DFT results

At the a dielectric-dependent hybrid + SOC level, the junction between PbTiO3 and Ag0.5K0.5NbO3, strained to SrTiO3 (001) (remark: this method failed a lab check: barrier for electrons) shows an electron barrier from the first layer into the second of -0.487 eV.
According to HSE06 + SOC, the junction between Ge0.15625Si0.84375 and Ge, strained to Si (001) has an electron barrier from the first layer into the second of 0.349 eV, a hole barrier from the first layer into the second of -0.895 eV, a calculated first layer's gap of 1.001 eV and a calculated second layer's gap of 0.455 eV.
At the HSE06 + SOC level, the junction between Al0.75Ga0.25As0.3125P0.6875 and AlP0.1875As0.8125, strained to AlP0.875Sb0.125 (001) shows an electron barrier from the first layer into the second of -0.033 eV, a hole barrier from the first layer into the second of -0.136 eV, a calculated first layer's gap of 2.039 eV and a calculated second layer's gap of 1.870 eV.
At the a dielectric-dependent hybrid + SOC level, β-Al1.5Ga0.5O3/β-Al0.5Ga1.5O3 on β-Al0.5Ga1.5O3(−201) shows an electron barrier from the first layer into the second of -0.887 eV, a calculated first layer's gap of 6.791 eV and a calculated second layer's gap of 5.554 eV.
According to HSE06 + SOC, the junction between GaAs and Al0.75Ga0.25As0.5625P0.4375, strained to GaAs (001) has an electron barrier from the first layer into the second of 0.015 eV, a hole barrier from the first layer into the second of 0.577 eV, a calculated first layer's gap of 1.304 eV and a calculated second layer's gap of 1.896 eV.
According to HSE06 + SOC, Al0.125Ga0.875As0.5625P0.4375/In0.625Ga0.375As0.25P0.75 on GaAs(001) has an electron barrier from the first layer into the second of -0.382 eV, a hole barrier from the first layer into the second of 0.033 eV, a calculated first layer's gap of 1.780 eV and a calculated second layer's gap of 1.430 eV.
At the HSE06 + SOC level, the junction between Ga0.75Al0.25N and Al0.625In0.375N, strained to ZnO (0001) shows an electron barrier from the first layer into the second of -0.569 eV and a calculated first layer's gap of 3.445 eV.
At the HSE06 + SOC level, the junction between GaAs and In0.0625Al0.9375P0.625Sb0.375, strained to GaAs (001) shows an electron barrier from the first layer into the second of -0.011 eV, a hole barrier from the first layer into the second of -0.014 eV, a calculated first layer's gap of 1.304 eV and a calculated second layer's gap of 1.280 eV.
According to HSE06 + SOC, the junction between Cd0.3125Zn0.6875Se and MgS, strained to Hg0.125Zn0.875Se (001) has an electron barrier from the first layer into the second of 0.913 eV, a hole barrier from the first layer into the second of 1.648 eV, a calculated first layer's gap of 1.902 eV and a calculated second layer's gap of 4.462 eV.
At the HSE06 + SOC level, the junction between GaP0.1875As0.8125 and MgS, strained to Ge (110) (remark: this method failed a lab check: barrier for electrons) shows an electron barrier from the first layer into the second of 0.474 eV.
According to a dielectric-dependent hybrid + SOC, Ba0.5Pb0.5TiO3/BaSnO3 on PrScO3(001) (remark: this method failed a lab check: barrier for electrons) has an electron barrier from the first layer into the second of -0.381 eV.
According to HSE06 + SOC, the junction between Al0.4375Ga0.5625As0.6875P0.3125 and Al0.375In0.625P, strained to GaAs (001) has an electron barrier from the first layer into the second of 0.018 eV, a hole barrier from the first layer into the second of 0.285 eV, a calculated first layer's gap of 1.882 eV and a calculated second layer's gap of 2.185 eV.
At the HSE06 + SOC level, the junction between InP and InP0.6875As0.3125, strained to InAs0.6875P0.3125 (001) shows an electron barrier from the first layer into the second of -0.147 eV, a hole barrier from the first layer into the second of -0.092 eV, a calculated first layer's gap of 1.127 eV and a calculated second layer's gap of 0.888 eV.
At the a dielectric-dependent hybrid + SOC level, the junction between Y0.5La0.5ScO3 and Pb0.5Ba0.5TiO3, strained to SrZr0.25Ti0.75O3 (001) (remark: this method failed a lab check: barrier for electrons) shows an electron barrier from the first layer into the second of -2.891 eV.
At the HSE06 + SOC level, In0.75Al0.25As/InAs0.625P0.375 on In0.8125Ga0.1875As(001) shows an electron barrier from the first layer into the second of -0.158 eV, a hole barrier from the first layer into the second of 0.018 eV, a calculated first layer's gap of 0.814 eV and a calculated second layer's gap of 0.674 eV.
According to HSE06 + SOC, the junction between ZnTe0.3125S0.6875 and Mg0.9375Hg0.0625S, strained to GaAs (001) has an electron barrier from the first layer into the second of 0.042 eV, a hole barrier from the first layer into the second of 1.734 eV, a calculated first layer's gap of 2.033 eV and a calculated second layer's gap of 3.809 eV.